| Formula | Case | Method | Remark | Molecular ΔE_ads (negative for binding) [eV] |
|---|---|---|---|---|
| amorphous Al2O3 film surface with an areal OH density of 7.2/nm² | trimethylindium adsorbed on a full inhibitor layer of aniline (bound by aniline + OH* → C6H6N* + H2O; 4.5 per nm²), 1.11 nm² cell | ωB97M-V//r2SCAN+rVV10 | not checked against measurements; one patch of a glass that a learned potential made; the slab has a lower form | -0.54 |
| Si0.5Ge0.5(100) carrying OH on the Si and H on the Ge of each dimer, alternately on either side of the row | MoCl5 adsorbed, 1.22 nm² cell | optB88-vdW//r2SCAN+rVV10 | not checked against measurements; one random arrangement of the alloy | -1.69 |
| amorphous HfO2 film surface with an areal OH density of 6.7/nm² | HfCl4 adsorbed on a full inhibitor layer of benzotriazole (bound by benzotriazole + OH* → C6H4N3* + H2O; 4.2 per nm²), less one molecule per cell,, 1.19 nm² cell | optB88-vdW//r2SCAN+rVV10 | not checked against measurements; it binds more strongly between the inhibitors; one patch of a glass that a learned potential made | -1.17 |
| clean tungsten (110) surface | tetrakis(dimethylamido)hafnium adsorbed on a full inhibitor layer of imidazole (bound by imidazole → C3H3N2* + ½ H2; 6.1 per nm²), less one molecule per cell,, 1.48 nm² cell | optB88-vdW//r2SCAN+rVV10 | not checked against measurements; the inhibitors move aside, over an unknown barrier | -1.28 |